{"compound": "CH2C(CH)CH2 adsorbed on Si-terminated tetragonal MoSi2(112)", "method": "r2SCAN+rVV10//rev-vdW-DF2", "remark": "the same calculation in rev-vdW-DF2 missed its lab check", "formation energy (against CH4(g) and H2(g)) [eV]": 3.74}
{"compound": "N on O's site in amorphous In-Ga oxide (In:Ga = 1:1)", "system": "at an O site originally bonded to Ga at 1.83 Å, In at 2.11 Å, In at 2.16 Å, Fermi level at the conduction band minimum, against ½N2 and ½O2", "method": "DD-PBE0", "remark": "a learned potential made the glass; not checked against measurements, and a related check on crystals missed; a single hole may be bound too weakly; one site in one model", "formation energy (charge 0) [eV]": 4.59}
{"compound": "peroxide O-O bond arising from self-trapping of holes (net charge +2) in the amorphous In2O3 network", "system": "within a few Å of an O site at EV, original In–O bond distances 2.09/2.15/2.25 Å, EF = EC, relative to the defect-free film", "method": "DD-PBE0", "remark": "a learned potential made the glass; not checked against measurements, and a related check on crystals missed; one site in one model", "formation energy (charge +2) [eV]": 2.62}
{"compound": "N-for-O substitution in amorphous In-Ga oxide with 2 In to every 1 Ga", "system": "O site, d(O–Ga) = 1.92, 1.94 Å and d(O–In) = 2.06 Å in the pristine structure, EF = E_CBM, chemical potentials from ½N2 and ½O2", "method": "HSE06", "remark": "a learned potential made the glass; not checked against measurements, and a related check on crystals missed; a single hole may be bound too weakly; one site in one model", "formation energy (charge 0) [eV]": 4.21}
{"compound": "Ru(PF2)2(ads) on Ru(0001)", "method": "r2SCAN+rVV10//rev-vdW-DF2", "remark": "the same calculation in rev-vdW-DF2 missed its lab check", "formation energy (against Ru(s), HF(g), PH3(g) and H2(g)) [eV]": -4.98}
{"compound": "Pt(acac) adsorbed on Pt(111)", "system": "acac: acetylacetonate", "method": "r2SCAN+rVV10//rev-vdW-DF2", "remark": "the same calculation in rev-vdW-DF2 missed its lab check", "formation energy (against Pt(s), CH4(g), H2O(g) and H2(g)) [eV]": 5.93}
{"compound": "CH3O adsorbed on Ru/Si-terminated CsCl-type RuSi(110)", "method": "optB88-vdW//rev-vdW-DF2", "remark": "the same calculation in rev-vdW-DF2 missed its lab check", "formation energy (against CH4(g), H2O(g) and H2(g)) [eV]": 0.40}
{"compound": "interstitial F in amorphous In-Ga-Zn oxide (In:Ga:Zn = 2:3:1)", "system": "at a site where it rests at charge -1 as a fluoride ion, with F bonded to Zn at 2.14 Å, In at 2.20 Å, In at 2.29 Å, Fermi level at the conduction band minimum, against ½F2", "method": "HSE06 (relaxed in HSE06)", "remark": "a learned potential made the glass; not checked against measurements; one site in one model", "formation energy (charge -1) [eV]": -3.50}
{"compound": "interstitial Cl in loosely packed, low-density amorphous InGaZnO4 (4.75 g/cm³)", "system": "relative to ½Cl2 with EF at the conduction band minimum, for a site whose q = -1 configuration is chloride, Cl bridging two In atoms at 2.56 and 2.74 Å", "method": "DD-PBE0", "remark": "a learned potential made the glass; not checked against measurements; one site in one model", "formation energy (charge -1) [eV]": -2.56}
{"compound": "CH2CHCHC adsorbed on Si-terminated ZrSi2(021) (axes c < a < b)", "method": "optB88-vdW//rev-vdW-DF2", "remark": "the same calculation in rev-vdW-DF2 missed its lab check", "formation energy (against CH4(g) and H2(g)) [eV]": 3.75}
{"compound": "Al(CH3CH(CH2)CH3)F bound to the mixed Al–Co termination of CoAl(110)", "method": "optB88-vdW//rev-vdW-DF2", "remark": "the same calculation in rev-vdW-DF2 missed its lab check", "formation energy (against Al(s), CH4(g), HF(g) and H2(g)) [eV]": -0.78}
{"compound": "COH adsorbed on CoSi2(110) exposing both Co and Si atoms", "method": "RPBE//rev-vdW-DF2", "remark": "the same calculation in rev-vdW-DF2 missed its lab check", "formation energy (against CH4(g), H2O(g) and H2(g)) [eV]": 2.54}
{"compound": "Sc(C2H5)Cp2 adsorbed on Al/Sc-terminated Al3Sc(111)", "method": "rev-vdW-DF2", "remark": "this method missed its lab check; some starts fell apart, so it may be short-lived", "formation energy (against Sc(s), CH4(g) and H2(g)) [eV]": 9.42}
{"compound": "RuTi", "space_group": "Pm-3m, cubic", "system": "neutral ruthenium vacancy", "method": "PBEsol on r2SCAN geometries", "remark": "not checked against measurements", "formation energy (against bulk Ru) [eV]": 2.72}
{"compound": "CH2CH(CH2)O(ads) on Mo(321)", "method": "rev-vdW-DF2", "remark": "this method missed its lab check", "formation energy (against CH4(g), H2O(g) and H2(g)) [eV]": 0.85}
{"compound": "substitutional nitrogen impurity (N_O) in amorphous Ga2O3", "system": "for EF at the conduction band minimum and ½N2 and ½O2 reservoirs, at the oxygen site formerly bound to gallium at 1.83, 1.90 and 1.93 Å", "method": "HISS", "remark": "a learned potential made the glass; not checked against measurements, and a related check on crystals missed; one site in one model", "formation energy (charge +1) [eV]": 6.87, "formation energy (charge -1) [eV]": 2.95}
{"compound": "H2O impurity (one molecule, intact or as two OH) in amorphous 2:1:3 In-Ga-Zn oxide", "system": "at a site beside a void where it rests at charge 0 as two hydroxyls, with O bonded to Ga at 2.02 Å, In at 2.12 Å, and O bonded to Ga at 1.89 Å, Zn at 2.06 Å, In at 2.43 Å, Fermi level at the conduction band minimum, against water vapour", "method": "HISS", "remark": "a learned potential made the glass; not checked against measurements, and a related check on crystals missed; without dispersion; one site in one model", "formation energy (charge 0) [eV]": -1.16}
{"compound": "SiF2CH3 adsorbed on the (111) facet of NiSi2 with Si as the terminating layer", "method": "r2SCAN+rVV10//rev-vdW-DF2", "remark": "the same calculation in rev-vdW-DF2 missed its lab check", "formation energy (against CH4(g), SiH4(g), HF(g) and H2(g)) [eV]": -3.26}
{"compound": "O-vacancy defect near the interface of an amorphous Al2O3 film on amorphous InGaZnO4", "system": "at a depth of 5.1 Å in amorphous InGaZnO4 from interface 2, with 2 In and 2 Zn nearest neighbors, EF = E_VBM of a-InGaZnO4, relative to molecular O2", "method": "r²SCAN", "remark": "one site in one model; includes a wider rearrangement of the stack; not converged with the cell's size; a lower structure may be missing; not checked against measurements", "formation energy (charge +2) [eV]": -0.16}
{"compound": "Ta(NH)Br2_ad on N-term. ε-TaN(10-11)", "method": "rev-vdW-DF2", "remark": "this method missed its lab check", "formation energy (against Ta(s), HBr(g), NH3(g) and H2(g)) [eV]": -5.80}
{"compound": "CCHCH2CHCCH2CH2CHO adsorbed on Ir(111)", "method": "RPBE//rev-vdW-DF2", "remark": "the same calculation in rev-vdW-DF2 missed its lab check", "formation energy (against CH4(g), H2O(g) and H2(g)) [eV]": 10.07}
{"compound": "C(ads) on NiAl(110), Al/Ni-terminated", "method": "optB88-vdW//rev-vdW-DF2", "remark": "the same calculation in rev-vdW-DF2 missed its lab check", "formation energy (against CH4(g) and H2(g)) [eV]": 2.00}
{"compound": "fluorine-on-oxygen substitutional defect in amorphous indium-gallium-zinc oxide (In:Ga:Zn molar ratio of 2:1:1)", "system": "for EF at the conduction band minimum and ½F2 and ½O2 reservoirs, at the oxygen site formerly bound to indium at 2.02, 2.06 and 2.12 Å", "method": "r²SCAN", "remark": "a learned potential made the glass; not checked against measurements; one site in one model", "formation energy (charge +1) [eV]": -1.62}
{"compound": "Al(C2H5) adsorbed on IrAl(110) exposing both Al and Ir atoms", "method": "rev-vdW-DF2", "remark": "this method missed its lab check", "formation energy (against Al(s), CH4(g) and H2(g)) [eV]": -0.55}
{"compound": "nitrogen-on-oxygen substitutional defect in amorphous indium-gallium-zinc oxide (In:Ga:Zn molar ratio of 3:1:2)", "system": "at an O site originally bonded to Zn at 1.94 Å, Ga at 1.95 Å, Zn at 2.06 Å, In at 2.24 Å, Fermi level at the conduction band minimum, against ½N2 and ½O2", "method": "DD-PBE0", "remark": "a learned potential made the glass; not checked against measurements, and a related check on crystals missed; a single hole may be bound too weakly; one site in one model; may include the glass's own relaxation", "formation energy (charge 0) [eV]": 4.71}
{"compound": "N on O's site in amorphous In-Ga oxide (In:Ga = 1:5)", "system": "at an O site originally bonded to Ga at 1.85 Å, Ga at 1.86 Å, In at 2.18 Å, Fermi level at the conduction band minimum, against ½N2 and ½O2", "method": "HISS", "remark": "a learned potential made the glass; not checked against measurements, and a related check on crystals missed; one site in one model", "formation energy (charge +1) [eV]": 5.82, "formation energy (charge -1) [eV]": 3.87}
{"compound": "Al(iPr-amd)Cl adsorbed on Al-terminated θ-CuAl2(001)", "system": "iPr-amd: N,N'-diisopropylacetamidinate", "method": "optB88-vdW//rev-vdW-DF2", "remark": "the same calculation in rev-vdW-DF2 missed its lab check", "formation energy (against Al(s), CH4(g), NH3(g), HCl(g) and H2(g)) [eV]": 2.66}
{"compound": "CH3CHCHC adsorbed on CoSi(100) exposing both Co and Si atoms", "method": "r2SCAN+rVV10//rev-vdW-DF2", "remark": "the same calculation in rev-vdW-DF2 missed its lab check; the slab's lower magnetic state isn't used", "formation energy (against CH4(g) and H2(g)) [eV]": 4.08}
{"compound": "Cl-for-O substitution in amorphous In-Ga oxide with 3 In to every 1 Ga", "system": "O site initially coordinated by four In (2.15, 2.16, 2.17, 2.21 Å), Fermi level at the CBM, chemical potentials from ½Cl2 and ½O2", "method": "HISS", "remark": "a learned potential made the glass; not checked against measurements; one site in one model", "formation energy (charge +1) [eV]": 2.99, "formation energy (charge -1) [eV]": 4.12}
{"compound": "Cp adsorbed on Al-terminated γ-TiAl(110)", "method": "r2SCAN+rVV10//rev-vdW-DF2", "remark": "the same calculation in rev-vdW-DF2 missed its lab check; the slab's lower magnetic state isn't used", "formation energy (against CH4(g) and H2(g)) [eV]": 6.08}
{"compound": "F-for-O substitution in amorphous In-Ga oxide with 1 In to every 2 Ga", "system": "site mean, EF set to the CBM, μ values = ½E(F2) and ½E(O2)", "method": "r²SCAN", "remark": "a learned potential made the glass; not checked against measurements; some sites trap no further electrons", "formation energy (charge +1) [eV]": -0.72}
{"compound": "SiF3 adsorbed on Si-terminated C49-TiSi2(021) (axes a < c < b)", "method": "RPBE//rev-vdW-DF2", "remark": "the same calculation in rev-vdW-DF2 missed its lab check", "formation energy (against HF(g), SiH4(g) and H2(g)) [eV]": -3.62}